Calculated properties

Formula, Symmetry, System, Theory, Remark, Result
ZrAgCu, P-6m2, "neutral C interstitial, 36-atom simulation cell", DFT-r2SCAN, -, "near-Fermi-level density of states (DOS, window half-width ≈ 0.4 eV) 0.572 states/eV per atom"
MnFe4Pt4Ni, P4mm, "Ru substituting for Fe (site 2 of 4), 12.5% Ru", DFT-PBEsol, not the ground state, "near-Fermi-level density of states (DOS, window half-width ≈ 0.4 eV) 0.899 states/eV per atom; spin polarisation of the electronic states near the Fermi level -19.69 %; total magnetization of the cell 30.76 μ_B; largest atomic spin magnetic moment 3.408 μ_B"
CaZn4Ge3, P4/mmm, -, r2SCAN+SOC, -, "near-Fermi-level density of states (DOS, window half-width ≈ 0.4 eV) 0.168 states/eV per atom"
AgPd2AuO4, P2/m, "S atom occupying an O lattice site (3-fold site), 1 out of 12", DFT-PBEsol, doubtful: it relaxed to a cell whose proportions differ from the given one's by over 8%, "near-Fermi-level density of states (DOS, window half-width ≈ 0.4 eV) 0.285 states/eV per atom"
SrPtCuZn, R3m, "neutral interstitial Sr, 32-atom simulation cell", HISS, -, "near-Fermi-level density of states (DOS, window half-width ≈ 0.4 eV) 0.311 states/eV per atom"
L12 TiPd3, Pm-3m, -, DFT-r2SCAN, "doubtful: the average over energy may be far from the value at the Fermi level itself, and can even change the other way", "near-Fermi-level density of states (DOS, window half-width ≈ 0.4 eV) 0.771 states/eV per atom"
Cu2Cr3SbS8, R-3m, "Zn substituting for Cu, 1 in 4", DFT-r2SCAN, -, "near-Fermi-level density of states (DOS, window half-width ≈ 0.4 eV) 0.113 states/eV per atom; spin polarisation of the electronic states near the Fermi level -1.20 %; total magnetization of the cell 17 μ_B; largest atomic spin magnetic moment 2.983 μ_B"
Y2ZnSb4, P-4m2, "Bi atom occupying a Sb lattice site (site 3 of 3), 1 out of 16", DFT-r2SCAN, -, "near-Fermi-level density of states (DOS, window half-width ≈ 0.4 eV) 0.281 states/eV per atom"